With HSE06 band edges on the r2SCAN+rVV10 line-up, we obtain for the short-circuited Ru/wz-Al0.67Sc0.33N/Ru heterostructure with all layers (0001)-oriented (8 cation planes thick, ordered alloy with zigzag chains of the rarer cation, hcp Ru strained to fit the film, abrupt single-domain model, with 2/3 N added for each outermost cation at its top interface, polarized away from the top interface) (remark: this method missed its lab check) a Schottky barrier for electrons ΦBn (P away from the contact) of 2.76 eV, an n-type Schottky barrier with polarisation pointing towards the interface of 1.95 eV, a hole SBH at the interface on the tail side of the polarization vector of 1.28 eV and a hole Schottky barrier height with polarization pointing toward the interface of 2.09 eV. With HSE06 band edges on the r2SCAN+rVV10 line-up, we obtain for t-PbZr0.5Ti0.5O3(001) (space group P4mm) between VN(001) electrodes in short circuit (17 cation planes thick, ending in (Zr,Ti)O2, ordered alloy, rock-salt VN strained to fit the film, abrupt single-domain model) (remark: this method missed its lab check; sensitive to spin; carriers spilled into the film in r2SCAN+rVV10, so barriers and fields reflect a pinned band edge, not the interface) a Schottky barrier for electrons ΦBn (P away from the contact) of 0.80 eV, an n-type Schottky barrier with polarisation pointing towards the interface of -0.05 eV, a hole SBH at the interface on the tail side of the polarization vector of 2.74 eV and a hole Schottky barrier height with polarization pointing toward the interface of 3.59 eV. Calculations on a shorted metal-ferroelectric-metal structure of Pca2_1 ZrO2(001) with Ti-terminated TiN(111) as top and bottom electrodes (8 cation planes thick, rock-salt TiN strained to fit the film, abrupt single-domain model, polarization counted from cubic fluorite, with 1/2 H added for each outermost cation at its top interface, polarized away from the top interface) with RPBE on r2SCAN+rVV10 geometries (remark: the same calculation in HSE06 missed its lab check; a band edge is near the Fermi level in r2SCAN+rVV10, so carriers may spill into the film; electrons in the film probably pin an interface's barrier) yield a Schottky barrier for electrons ΦBn (P away from the contact) of 0.62 eV, an n-type Schottky barrier with polarisation pointing towards the interface of 0.23 eV, a hole SBH at the interface on the tail side of the polarization vector of 3.34 eV and a hole Schottky barrier height with polarization pointing toward the interface of 3.74 eV. Calculations on an MFM capacitor of tetragonal (P4mm) PbZr0.5Ti0.5O3 (001) with its Co-terminated CoAl(001) top and bottom electrodes shorted (17 cation planes thick, ending in (Zr,Ti)O2, ordered alloy, CsCl-type CoAl strained to fit the film, abrupt single-domain model) with LDA on r2SCAN+rVV10 geometries (remark: the same calculation in HSE06 missed its lab check; sensitive to spin; a band edge is near the Fermi level in r2SCAN+rVV10, so carriers may spill into the film) yield a Schottky barrier for electrons ΦBn (P away from the contact) of 1.10 eV, an n-type Schottky barrier with polarisation pointing towards the interface of -0.02 eV, a hole SBH at the interface on the tail side of the polarization vector of 1.25 eV and a hole Schottky barrier height with polarization pointing toward the interface of 2.38 eV. With LDA on r2SCAN+rVV10 geometries, we obtain for a shorted capacitor of wurtzite Al0.67Sc0.33N (0001) on Pt(111) and under Nb-ended NbN(111) (8 cation planes thick, ordered alloy with zigzag chains of the rarer cation, fcc Pt and rock-salt NbN strained to fit the film, abrupt single-domain model, polarized away from the top interface) (remark: the same calculation in HSE06 missed its lab check; the top electrode is strained by up to 5.0%) a Schottky barrier for electrons ΦBn (P away from the contact) of 0.98 eV, an n-type Schottky barrier with polarisation pointing towards the interface of 1.86 eV, a hole SBH at the interface on the tail side of the polarization vector of 1.85 eV and a hole Schottky barrier height with polarization pointing toward the interface of 0.97 eV. Calculations on a metal-ferroelectric-metal stack of (111)-oriented Pca2_1 Hf0.5Zr0.5O2 and Ir(111) electrodes at zero bias (6 cation planes thick, ordered alloy, fcc Ir strained to fit the film, abrupt single-domain model, polarization counted from cubic fluorite, with 1/2 O removed and 1/2 N added for each outermost cation at its top interface, polarized toward the top interface) with RPBE on r2SCAN+rVV10 geometries (remark: the same calculation in HSE06 missed its lab check) yield a Schottky barrier for electrons ΦBn (P away from the contact) of 1.86 eV, an n-type Schottky barrier with polarisation pointing towards the interface of 1.55 eV, a hole SBH at the interface on the tail side of the polarization vector of 2.26 eV and a hole Schottky barrier height with polarization pointing toward the interface of 2.57 eV. Calculations on a w-Al0.67Sc0.33N(0001) capacitor (Pt(111) electrodes, shorted, V = 0) (8 cation planes, zigzag-chain ordering, coherently strained fcc Pt, abrupt single-domain, Hf-substituted top interface (whole outermost cation layer), P away from the top interface) with PBEsol on r2SCAN+rVV10 geometries (remark: the same calculation in HSE06 missed its lab check) yield a Schottky barrier for electrons ΦBn (P away from the contact) of 2.13 eV, an n-type Schottky barrier with polarisation pointing towards the interface of 1.60 eV, a hole SBH at the interface on the tail side of the polarization vector of 0.38 eV and a hole Schottky barrier height with polarization pointing toward the interface of 0.91 eV.